Computed values

At the PBEsol level, rhombohedral LaBi$_2$FeO$_6$ (lanthanum bismuth iron oxide) [R3, #146] (remark: doubtful) shows a hole eff. mass (directional harmonic avg.) of 2.059 m_e.
At the PBE level, orthorhombic KAuZrS$_3$ (potassium gold zirconium sulfide) [Cmcm, #63] shows a mass per unit volume of 4.957 g/cc, a mean NN distance of 2.615 angstrom, an a of 3.847 angstrom, a b-axis length of 14.69 angstrom, a unit-cell edge length c of 10.04 angstrom and an average Au-site bond length (4 nearest neighbors) of 2.517 angstrom.